First-principles data

Sn3SiO8 (Cmmm, No. 65), +1% [001] uniaxial strain
functional: PBE
min. optical phonon freq. at Γ (imag. as negative): 122.8 cm^-1

SrBi2Ta2O9 (I4/mmm), at 4 GPa
functional: r2SCAN
electron effective mass: 0.44 m0

SiCO4 (C2, No. 5)
functional: SevenNet-l3i5 (machine-learned potential)
heat of formation: -1.89 eV atom⁻¹

zinc-blende GaAs (F-43m)
functional: r2SCAN
remark: doubtful: it includes the strain energy of another functional's geometry
ΔE relative to the NiAs-type structure: -439.1 meV atom⁻¹